{"compound": "MoNiSi4", "space_group": "R-3m", "system": "at 2.5 GPa", "method": "WC", "remark": "doubtful", "density of states within about 0.2 eV of the Fermi energy [states/eV per atom]": 0.246}
{"compound": "MoVSeTe3", "space_group": "P3m1, no. 156", "method": "r²SCAN", "density of states within about 0.2 eV of the Fermi energy [states/eV per atom]": 0.162, "spin polarization near E_F [%]": 65.36, "largest atomic spin magnetic moment [μ_B]": 1.169}
{"compound": "BaSb2", "space_group": "P21/m, no. 11", "system": "uniaxial [001] strain of -1.2%", "method": "GGA-PBEsol", "remark": "doubtful", "density of states within about 0.2 eV of the Fermi energy [states/eV per atom]": 0.128}
{"compound": "Ga2NP", "space_group": "P3m1, no. 156", "method": "GGA-PBEsol", "density of states within about 0.2 eV of the Fermi energy [states/eV per atom]": 0.084}
{"compound": "Pt3PdSi4", "space_group": "Pm, no. 6", "system": "biaxial ε_∥ = -1.2%, (100) plane", "method": "GGA-PBEsol", "density of states within about 0.2 eV of the Fermi energy [states/eV per atom]": 0.239, "elastic strain energy [meV atom⁻¹]": 4.346, "avg. in-plane stress (+ = tension) [GPa]": -3.917}
{"compound": "Pt3IrGeSi3", "space_group": "Pm, no. 6", "method": "optB88-vdW", "density of states within about 0.2 eV of the Fermi energy [states/eV per atom]": 0.263}
{"compound": "FeCoNi", "space_group": "P2/m, no. 10", "method": "revTPSS", "density of states within about 0.2 eV of the Fermi energy [states/eV per atom]": 0.754, "spin polarization near E_F [%]": -61.10, "largest atomic spin magnetic moment [μ_B]": 2.705}
{"compound": "Pt3SSe3Te2", "space_group": "P3m1", "system": "+1.5% biaxial strain in the (0001) plane", "method": "PBE+D3(BJ)", "remark": "doubtful", "density of states within about 0.2 eV of the Fermi energy [states/eV per atom]": 0.301}
{"compound": "3R-tantalum(IV) sulfide", "space_group": "R3m, no. 160", "method": "LDA", "density of states within about 0.2 eV of the Fermi energy [states/eV per atom]": 0.732, "⟨v_F⟩ [10⁵ m/s]": 2.893, "energy difference ΔE with respect to the trigonal prismatic 2H phase [meV atom⁻¹]": 6.17}
{"compound": "TaVS5", "space_group": "I4mm", "method": "r²SCAN", "density of states within about 0.2 eV of the Fermi energy [states/eV per atom]": 0.541}
{"compound": "TiTaSiGe", "space_group": "Pmmn, no. 59", "system": "biaxial ε_∥ = +2.4%, (100) plane", "method": "r²SCAN", "density of states within about 0.2 eV of the Fermi energy [states/eV per atom]": 0.411, "elastic strain energy [meV atom⁻¹]": 12.26, "avg. in-plane stress (+ = tension) [GPa]": 5.052}
{"compound": "CsCl-type LiHg", "space_group": "Pm-3m, no. 221", "method": "PBE+D3(BJ)", "density of states within about 0.2 eV of the Fermi energy [states/eV per atom]": 0.290, "⟨v_F⟩ [10⁵ m/s]": 12.01}
{"compound": "Ti2CoCu", "space_group": "P4/mmm, no. 123", "system": "uniaxial [100] strain of +1%", "method": "r²SCAN", "density of states within about 0.2 eV of the Fermi energy [states/eV per atom]": 1.080, "⟨v_F⟩ [10⁵ m/s]": 2.557, "elastic strain energy [meV atom⁻¹]": 0.664, "uniaxial normal stress (compression negative) [GPa]": 1.396}
{"compound": "BeNi", "space_group": "Pm-3m", "method": "r²SCAN", "density of states within about 0.2 eV of the Fermi energy [states/eV per atom]": 0.446, "⟨v_F⟩ [10⁵ m/s]": 4.360}
{"compound": "ordered Ti0.2Zr0.8N", "space_group": "Immm, no. 71", "method": "SCAN", "density of states within about 0.2 eV of the Fermi energy [states/eV per atom]": 0.349}
{"compound": "BaPbO2S", "space_group": "P4/mmm, no. 123", "method": "PBE+D3", "remark": "doubtful", "density of states within about 0.2 eV of the Fermi energy [states/eV per atom]": 0.300}
{"compound": "Nb2CuAl", "space_group": "Pmmm", "system": "+2% biaxial strain in the (001) plane, other dimensions held", "method": "r²SCAN", "density of states within about 0.2 eV of the Fermi energy [states/eV per atom]": 0.606, "⟨v_F⟩ [10⁵ m/s]": 3.925, "elastic strain energy [meV atom⁻¹]": 13.49, "avg. in-plane stress (+ = tension) [GPa]": 6.773}
{"compound": "PtReS4", "space_group": "P2/m, no. 10", "system": "P = 4 GPa", "method": "LDA (VWN)", "density of states within about 0.2 eV of the Fermi energy [states/eV per atom]": 0.526}
{"compound": "WVAs2Cl2", "space_group": "P-6m2, no. 187", "system": "P = 6 GPa", "method": "GGA-PBE", "density of states within about 0.2 eV of the Fermi energy [states/eV per atom]": 0.581}
{"compound": "antiperovskite Co3SnC", "system": "+2.4% biaxial strain in (001), no Poisson relaxation", "method": "GGA-PBEsol", "density of states within about 0.2 eV of the Fermi energy [states/eV per atom]": 0.795, "spin polarization near E_F [%]": -24.50, "largest atomic spin magnetic moment [μ_B]": 0.675}
{"compound": "NbWS2Te2", "system": "sheet, +0.5% in-plane biaxial strain", "method": "GGA-PBEsol", "density of states within about 0.2 eV of the Fermi energy [states/eV per atom]": 0.740}
{"compound": "MgSnGe2Sb4", "space_group": "Cm, no. 8", "system": "uniaxial [010] strain of +3%", "method": "r²SCAN", "density of states within about 0.2 eV of the Fermi energy [states/eV per atom]": 0.359, "uniaxial normal stress (compression negative) [GPa]": 1.284}
{"compound": "Zr2TiPdSi4", "space_group": "Pm", "method": "GGA-PBE", "density of states within about 0.2 eV of the Fermi energy [states/eV per atom]": 0.595}
{"compound": "CaSi (calcium monosilicide)", "space_group": "F-43m, no. 216", "method": "PBE+D3(BJ)", "density of states within about 0.2 eV of the Fermi energy [states/eV per atom]": 3.215, "⟨v_F⟩ [10⁵ m/s]": 1.313, "energy difference ΔE with respect to the Cmcm phase [meV atom⁻¹]": 1469}